DFT results

According to HSE, H replacing O in rock salt MgO (each chemical potential set to the energy per atom of the pure element) (remark: not checked against measurements) has a midgap formation energy of 4.82 eV, a lowest-formation-energy charge state at midgap of 1 e and a formation energy (charge +1, Fermi level at VBM) of 1.55 eV.
At the HSE level, an Ar interstitial defect in ferroelectric orthorhombic HfO2 (each chemical potential set to the energy per atom of the pure element) (remark: a lower state may be missing; not checked against measurements) shows a midgap formation energy of 7.67 eV, a lowest-formation-energy charge state at midgap of 0.00 e, a formation energy (charge +4, Fermi level at VBM) of 3.18 eV, a formation energy (charge 0, Fermi level at VBM) of 7.67 eV and a formation energy (charge -2, Fermi level at VBM) of 17.82 eV.
According to HSE, Ba replacing C in 3C-SiC (space group F-43m) (each chemical potential set to the energy per atom of the pure element) (remark: not checked against measurements) has a midgap formation energy of 11.13 eV, a lowest-formation-energy charge state at midgap of 2 e, a formation energy (charge +4, Fermi level at VBM) of 7.00 eV, a formation energy (charge +3, Fermi level at VBM) of 7.82 eV, a formation energy (charge +2, Fermi level at VBM) of 8.91 eV and a formation energy (charge +1, Fermi level at VBM) of 10.56 eV.
At the rev-vdW-DF2 with HSE06 band edges level, In on Ga's site in zinc-blende GaSb (space group F-43m) (with the pure elements as reservoirs) (remark: an unsure finite-size correction; not checked against measurements) shows a midgap formation energy of 0.36 eV and a lowest-formation-energy charge state at midgap of 0.00 e.
At the HSE level, a Mg interstitial defect in WO3 (space group P21/c) (each chemical potential set to the energy per atom of the pure element) (remark: a lower state may be missing; not checked against measurements) shows a midgap formation energy of -5.54 eV, a lowest-formation-energy charge state at midgap of 2 e, a formation energy (charge +2, Fermi level at VBM) of -8.65 eV and a formation energy (charge +1, Fermi level at VBM) of -5.66 eV.
At the HSE level, a Ti interstitial defect in hexagonal GeO2 (each chemical potential set to the energy per atom of the pure element) (remark: a lower state may be missing; a hybrid suits this metal reservoir poorly; not checked against measurements) shows a midgap formation energy of -3.20 eV, a lowest-formation-energy charge state at midgap of 2 e, a formation energy (charge +4, Fermi level at VBM) of -12.47 eV, a formation energy (charge +3, Fermi level at VBM) of -11.10 eV, a formation energy (charge +2, Fermi level at VBM) of -9.05 eV and a formation energy (charge +1, Fermi level at VBM) of -5.56 eV.
According to rev-vdW-DF2 with HSE06 band edges, a Si interstitial defect in macedonite (PbTiO3) (each chemical potential set to the energy per atom of the pure element) (remark: a lower state may be missing; an unsure finite-size correction; not checked against measurements) has a midgap formation energy of -0.66 eV and a lowest-formation-energy charge state at midgap of 4 e.
At the r2SCAN with HSE06 band edges level, interstitial Ta in HfZrO4 (space group P-1) (an ordered alloy, with the pure elements as reservoirs) (remark: a lower state may be missing; an unsure finite-size correction; not checked against measurements) shows a midgap formation energy of 1.91 eV and a lowest-formation-energy charge state at midgap of 4 e.
At the HSE level, S replacing O in alpha-BeO (each chemical potential set to the energy per atom of the pure element) (remark: not checked against measurements) shows a midgap formation energy of 6.30 eV, a lowest-formation-energy charge state at midgap of 0.00 e, a formation energy (charge +4, Fermi level at VBM) of 2.25 eV, a formation energy (charge +2, Fermi level at VBM) of 3.25 eV, a formation energy (charge +1, Fermi level at VBM) of 4.76 eV and a formation energy (charge 0, Fermi level at VBM) of 6.30 eV.
At the HSE level, Ga replacing Ge in cristobalite-like GeSe2 (space group I-42d) (each chemical potential set to the energy per atom of the pure element) (remark: not checked against measurements) shows a midgap formation energy of -0.71 eV, a lowest-formation-energy charge state at midgap of -1 e, a formation energy (charge +1, Fermi level at VBM) of -0.20 eV and a formation energy (charge -1, Fermi level at VBM) of 0.53 eV.
At the rev-vdW-DF2 with HSE06 band edges level, a Cl interstitial defect in wurtzite CdS (each chemical potential set to the energy per atom of the pure element) (remark: a lower state may be missing; not checked against measurements) shows a midgap formation energy of 0.82 eV and a lowest-formation-energy charge state at midgap of -1 e.
According to r2SCAN with HSE06 band edges, a W interstitial defect in ZrSiO4 (space group I41/amd) (each chemical potential set to the energy per atom of the pure element) (remark: a lower state may be missing; not checked against measurements) has a midgap formation energy of 6.09 eV and a lowest-formation-energy charge state at midgap of 2 e.
According to rev-vdW-DF2 with HSE06 band edges, Zr replacing Al in α-Al2O3 (space group R-3c) (each chemical potential set to the energy per atom of the pure element) (remark: not checked against measurements) has a midgap formation energy of 1.28 eV and a lowest-formation-energy charge state at midgap of 1 e.
According to rev-vdW-DF2 with HSE06 band edges, Rh replacing In in zinc blende InAs (space group F-43m) (each chemical potential set to the energy per atom of the pure element) (remark: a lower state may be missing; not checked against measurements) has a midgap formation energy of 1.23 eV and a lowest-formation-energy charge state at midgap of 1 e.
According to rev-vdW-DF2 with HSE06 band edges, Bi replacing Si in Si2ON2 (space group Cmc21) (each chemical potential set to the energy per atom of the pure element) (remark: not converged with the cell's size; not checked against measurements) has a midgap formation energy of 6.85 eV and a lowest-formation-energy charge state at midgap of -1 e.
According to HSE, Cu replacing Y in cubic Y2O3 (substitutional 8a site bonded to 6 O, mean bond length at the site 2.28 Å, atoms exchanged with the pure elemental phases) (remark: a hybrid suits this metal reservoir poorly; not checked against measurements) has a midgap formation energy of 8.76 eV, a lowest-formation-energy charge state at midgap of -1 e, a formation energy (charge +2, Fermi level at VBM) of 9.06 eV, a formation energy (charge +1, Fermi level at VBM) of 9.52 eV, a formation energy (charge 0, Fermi level at VBM) of 10.03 eV and a formation energy (charge -1, Fermi level at VBM) of 11.58 eV.